Calculated properties

rebonded SB steps on clean Si(001)-(2×1), reaction SiCl2(g) → SiCl2* (addition to dangling bonds; the Si atom bridges the two sites) at two neighbouring rebonded atoms at a step's foot (bare Si and bare Si), cell cross-section 4.73 nm² parallel to the surface; r²SCAN+rVV10 (remark: a structure isn't fully relaxed; the steps were kept buckled, though a level form with spins is lower in some methods); change in zero-point energy from the separated reactants to the product 0.08 eV